Simulation summary

GGA-PBEsol predicts that ⅔ H + ⅓ Br on diamond (111) at −2% strain has a grafting energy of 0.266 eV per site.
VASP (PBE) predicts that ⅔ H + ⅓ N on the C face of 3C-SiC(111) has a grafting energy of -0.464 eV per site, an ionisation potential of 4.50 eV and an electron affinity of 3.15 eV.
GGA-PBEsol gives the +3% strained C-terminated 3C-SiC(111) surface functionalized with ⅔ NC and ⅓ P a grafting energy of 0.493 eV per site.
GGA-PBEsol predicts that the 1:1:1 H/I/SiH$_{3}$-terminated Si(111) surface (ε = −2%) has a grafting energy of -0.293 eV per site.
Our DFT code (LDA) predicts that −3% strained Si(111) with a mixed 2:1 CH$_{3}$/Cl termination has a grafting energy of -0.131 eV per site.
GGA-PBEsol gives fluorine on the Si(111) surface strained by +2% a grafting energy of -0.821 eV per site.
GGA-PBEsol gives CN on the C face of 3C-SiC(111) at +1% strain a grafting energy of 0.820 eV per site.
VASP (PBE) gives F/Cl co-terminated 3C-SiC(111) (Si face, θ_F = 2/3, θ_Cl = 1/3) a grafting energy of -0.929 eV per site and an ionisation potential of 7.58 eV.
Our DFT code (LDA) predicts that strained Ge(111) (−2%) functionalized with ⅔ monolayer of F and ⅓ monolayer of N has a grafting energy of 0.772 eV per site, an ionisation potential of 6.36 eV and an electron affinity of 6.36 eV.
GGA-PBEsol gives the 1:1:1 H/I/OH-terminated Si(111) surface (ε = −2.5%) a grafting energy of -0.436 eV per site.
Our DFT code (LDA) gives C-face 3C-SiC(111) terminated with 2/3 ML CN and 1/3 ML SiH$_{3}$ under +3% strain a grafting energy of 0.654 eV per site, an ionisation potential of 8.57 eV and an electron affinity of 7.44 eV.
GGA-PBEsol predicts that the 1:1:1 Cl/N/NC-terminated Ge(111) surface has a grafting energy of 0.848 eV per site.
GGA-PBEsol gives −1.5% strained Ge(111) with a mixed 2:1 H/SH termination a grafting energy of -0.116 eV per site.
GGA-PBEsol gives the diamond C(111) surface with 2/3 ML H and 1/3 ML OH at a strain of −1.5% a grafting energy of 0.309 eV per site.
VASP (PBE) gives mixed F/SH-terminated Si(111) (F:SH = 2:1) a grafting energy of -0.695 eV per site, an ionisation potential of 5.83 eV and an electron affinity of 5.26 eV.
GGA-PBEsol gives CN grafted onto the Si-polar (111) surface of 3C-SiC strained by −2.3% a grafting energy of 0.397 eV per site.